Calculated properties

Compound & Symmetry & System & Functional & Remark & Initial-state Al 2p binding-energy shift from the perfect crystal (mean over 3 atoms 2.3 Å from the defect's centre) [eV] & Initial-state Al 2p binding-energy shift from the perfect crystal (mean over 4 atoms 3.3 Å from the defect's centre) [eV] & Initial-state Al 2p binding-energy shift from the perfect crystal (one atom 3.9 Å from the defect's centre) [eV] \\
\hline
wurtzite AlN & P63mc & C on N's site next to Ga on Al's site, charge -1 & DFT (r2SCAN) & such values missed their lab check, which had only other elements & -1.13 & -0.46 & -0.33 \\